Simulation summary

clean RuAl(110), S atom (bonded to 2 Ru and Al of the surface) of reacted H2S (split into S (on Al and Ru) and 2 × H (on Ru)), coverage 1.00 per nm² by r2SCAN ΔSCF on r2SCAN+rVV10 geometries (remark: not checked against measurements; other products may be lower) -> ΔBE(S 2p3/2) vs. S bonded to 2 H in gas-phase H₂S, after adding the work function Φ of the adsorbate-free surface -4.36 eV, initial-state contribution to ΔCEBE(S 2p3/2) w.r.t. S bonded to 2 H in an isolated H₂S molecule, with the work function φ of the adsorbate-free slab added 0.45 eV, core-hole relaxation component of the sulfur 2p3/2 binding energy shift relative to S bonded to 2 H in an isolated H₂S molecule, vacuum-aligned by adding the work function of the adsorbate-free slab -4.81 eV